Computed values

aqueous conversion of [Cu(C2H3N3)(H2O)2]⁺ (T-shaped, singlet, ligand bound by 1 ring N, protonated at ring N) to [Cu(C2H3N3)(H2O)]⁺ (linear, singlet, ligand bound by 1 ring N, protonated at ring N), balanced by liquid water; ligand, in any protonation state: 1,2,3-triazole by LC-ωPBE-D3(BJ)/SMD//B3LYP-D4 with no outer waters (remark: not checked against measurements) → standard ΔG at 25 °C -4.0 kJ mol⁻¹
aqueous conversion of [Si(C4H5O6)(OH)3] (tetrahedral, singlet, ligand bound by 1 alcohol O, protonated at alcohol O and carboxyl O ×2) to [Si(C4H4O6)(OH)2] (tetrahedral, singlet, ligand bound by 2 alcohol O, protonated at carboxyl O ×2), balanced by liquid water; ligand, in any protonation state: L-tartrate by LC-ωPBE-D3(BJ)/SMD//B3LYP-D4 with no outer waters (remark: not checked against measurements) → standard ΔG at 25 °C 6.4 kJ mol⁻¹
aqueous conversion of [VO2(H2O)4]⁺ (distorted octahedral, singlet) to [VO2(H2O)3]⁺ (trigonal bipyramidal, singlet), H₂O(l) used to balance the equation by LC-ωPBE-D3(BJ)/SMD//B3LYP-D4 with no outer waters (remark: not checked against measurements) → standard ΔG at 25 °C -2.3 kJ mol⁻¹
aqueous conversion of [Fe(OH)3(H2O)]⁻ (distorted tetrahedral, quintet) to [Fe(OH)3]⁻ (trigonal planar, quintet), H₂O(l) used to balance the equation by ωB97M-V/SMD//B3LYP-D4 with no outer waters (remark: not checked against measurements) → standard ΔG at 25 °C -16.9 kJ mol⁻¹
aqueous conversion of [B(C6H5O2)(OH)2] (trigonal planar, singlet, ligand bound by 1 phenolic O, protonated at phenolic O) to [B(C6H4O2)(OH)] (trigonal planar, singlet, ligand bound by 2 phenolic O), balanced by liquid water; ligand, in any protonation state: catecholate by LC-ωPBE-D3(BJ)/SMD//B3LYP-D4 with no outer waters (remark: not checked against measurements) → standard ΔG at 25 °C -6.7 kJ mol⁻¹
aqueous conversion of [Sr(C2H3O2)(H2O)8]⁺ (capped square antiprismatic, singlet, ligand bound by 1 carboxyl O) to [Sr(C2H3O2)(H2O)6]⁺ (dodecahedral, singlet, ligand bound by 2 carboxyl O), balanced by liquid water; ligand, in any protonation state: acetate by ωB97M-V/SMD//B3LYP-D4 with 12 explicit outer waters and a learned potential's vibrations (remark: not checked against measurements; unsure by about 10 kJ/mol) → standard ΔG at 25 °C 16.0 kJ mol⁻¹
aqueous conversion of [Zn(HS)(H2O)4]⁺ (distorted trigonal bipyramidal, singlet) to [Zn(HS)(H2O)5]⁺ (octahedral, singlet), balanced by liquid water; ligand, in any protonation state: sulfide by r2SCAN-D4/SMD//B3LYP-D4 with no outer waters (remark: not checked against measurements) → standard ΔG at 25 °C 8.3 kJ mol⁻¹
aqueous conversion of [SiF3(OH)(H2O)] (trigonal bipyramidal, singlet) to [SiF3(OH)(H2O)2] (octahedral, singlet), H₂O(l) used to balance the equation by r2SCAN-D4/SMD//B3LYP-D4 with no outer waters (remark: not checked against measurements) → standard ΔG at 25 °C 20.7 kJ mol⁻¹
the aqueous conversion of [Pb(C2H3O2)(H2O)3]⁺ (roughly square pyramidal, singlet, ligand bound by 2 carboxyl O) to [Pb(C2H3O2)(H2O)4]⁺ (square pyramidal, singlet, ligand bound by 1 carboxyl O), balanced by liquid water; ligand, in any protonation state: acetate by PBE0-D3(BJ)/SMD//B3LYP-D4 with no outer waters (remark: not checked against measurements) → standard ΔG at 25 °C 13.2 kJ mol⁻¹
aqueous conversion of [Hf(HPO4)(H2O)6]²⁺ (dodecahedral, singlet, ligand bound by 2 phosphoryl O, protonated at phosphoryl O) to [Hf(H2PO4)(OH)(H2O)5]²⁺ (pentagonal bipyramidal, singlet, ligand bound by 1 phosphoryl O, protonated at phosphoryl O ×2), balanced by liquid water; ligand, in any protonation state: phosphate by PBE0-D3(BJ)/SMD//B3LYP-D4 with no outer waters (remark: not checked against measurements) → standard ΔG at 25 °C -3.8 kJ mol⁻¹
aqueous conversion of [Si(C6H6O7)(OH)3]⁻ (trigonal bipyramidal, singlet, ligand bound by 1 alcohol O and 1 carboxyl O, protonated at carboxyl O ×2) to [Si(C6H5O7)(OH)2]⁻ (tetrahedral, singlet, ligand bound by 1 alcohol O and 1 carboxyl O, protonated at carboxyl O), balanced by liquid water; ligand, in any protonation state: citrate by r2SCAN-D4/SMD//B3LYP-D4 with no outer waters (remark: not checked against measurements) → standard ΔG at 25 °C 1.3 kJ mol⁻¹
aqueous conversion of [Ni(C2O4)(OH)(H2O)3]⁻ (octahedral, triplet, ligand bound by 2 carboxyl O) to [Ni(C2O4)(OH)(H2O)2]⁻ (square pyramidal, triplet, ligand bound by 2 carboxyl O), balanced by liquid water; ligand, in any protonation state: oxalate by PBE0-D3(BJ)/SMD//B3LYP-D4 with no outer waters (remark: not checked against measurements) → standard ΔG at 25 °C 8.0 kJ mol⁻¹
aqueous conversion of [HfF3(OH)(H2O)2] (octahedral, singlet) to [HfF3(OH)(H2O)4] (dodecahedral, singlet), H₂O(l) used to balance the equation by PBE0-D3(BJ)/SMD//B3LYP-D4 with no outer waters (remark: not checked against measurements) → standard ΔG at 25 °C 48.0 kJ mol⁻¹
the aqueous conversion of [Ca(C2H6O7P2)(H2O)5] (capped trigonal prismatic, singlet, ligand bound by 2 phosphoryl O, protonated at alcohol O and phosphoryl O ×2) to [Ca(C2H6O7P2)(H2O)6] (dodecahedral, singlet, ligand bound by 2 phosphoryl O, protonated at alcohol O and phosphoryl O ×2), balanced by liquid water; ligand, in any protonation state: 1-hydroxyethane-1,1-diphosphonate by r2SCAN-D4/SMD//B3LYP-D4 with no outer waters (remark: not checked against measurements) → standard ΔG at 25 °C 3.7 kJ mol⁻¹
aqueous conversion of [In(HCO3)(OH)(H2O)4]⁺ (octahedral, singlet, ligand bound by 1 O, protonated at O) to [In(HCO3)(OH)(H2O)5]⁺ (capped trigonal prismatic, singlet, ligand bound by 1 O, protonated at O), balanced by liquid water; ligand, in any protonation state: carbonate by ωB97M-V/SMD//B3LYP-D4 with 12 explicit outer waters and a learned potential's vibrations (remark: not checked against measurements; unsure by about 10 kJ/mol) → standard ΔG at 25 °C 23.0 kJ mol⁻¹
aqueous conversion of [Fe(C2H5NO2)(OH)(H2O)4]²⁺ (octahedral, sextet, ligand bound by 1 carboxyl O, protonated at amine N) to [Fe(C2H5NO2)(OH)(H2O)3]²⁺ (octahedral, sextet, ligand bound by 2 carboxyl O, protonated at amine N), balanced by liquid water; ligand, in any protonation state: glycinate by PBE0-D3(BJ)/SMD//B3LYP-D4 with no outer waters (remark: not checked against measurements) → standard ΔG at 25 °C 14.1 kJ mol⁻¹